Q: What does PBEsol give for ordered In₀.₅Al₀.₅Sb in No. 115 (-2.25% biaxial strain in the (001) plane, other dimensions held)?
A: The ⟨dNN⟩ is 2.675 Å, the minimum first-shell distance around In is 2.765 Å and the longest center-to-vertex distance in the In coordination polyhedron is 2.765 Å.

Q: What does PET-OMat-S (machine-learned potential) give for Au₅Cd in No. 216?
A: The softest optical mode frequency at q = 0 (negative if unstable) is -39.41 cm-1.

Q: What does rSCAN give for BiNaSe₂ in No. 166 (on the lattice of NaInSe2)?
A: The effective mass of electrons is 0.20 m_e.

Task: estimate the PBEsol result for SrCu2Sb2 in P-3m1.
Answer: volume 23.8 Å3/atom

Q: What does PBE give for CNTi₂ in No. 123?
A: The volume is 9.9 Å3/atom.

Q: What does PBEsol give for AgAlTi₂ in No. 139 (on the lattice of Ti2CuAl)?
A: The DOS within ~0.2 eV of EF is 1.135 states/eV per atom, the average Fermi velocity is 3.290 10⁵ m/s, the maximum atom-resolved spin moment is 0.000 Bohr magnetons, the direction-averaged Drude plasma frequency is 5.056 eV, the ab-plane unscreened plasma frequency is 5.406 eV and the ħω_p,c is 4.272 eV.

Q: What does GW (G₀W₀@PBE) give for niningerite (magnesium sulphide) (+3% uniaxial strain along [001], other dimensions held)?
A: The theoretical bandgap is 4.03 eV.

Q: What does PBEsol give for hcp yttrium (+0.75% biaxial strain in the (11-20) plane)?
A: The room-temperature resistivity is 52.9 uOhm cm.
Experiment gives unstrained Y (hcp, P63/mmc) a resistivity of 58.8 μΩ cm (295 K).

Q: What does PBEsol give for rock-salt lead(II) selenide (-2.4% biaxial strain in the (001) plane) (remark: without LO-TO splitting)?
A: The highest Γ-point phonon frequency is 83 cm-1.
Measurements on unstrained PbSe (Fm-3m) find a zone-centre TO phonon of 44 cm⁻¹ (300 K).

Task: estimate the PBEsol result for hcp strontium.
Answer: basal-plane ρλ 40.87 10⁻¹⁶ Ω m² and ρ0λ along c 19.09 10⁻¹⁶ Ω m²

Q: What does PBEsol give for ordered Mg₀.₅Zn₀.₅O in No. 186?
A: The volume is 11.9 Å3/atom.

Q: What does PBEsol+SOC give for WMo2 in I4/mmm (on the lattice of TiMo2)?
A: The theoretical bandgap is 0.00 eV.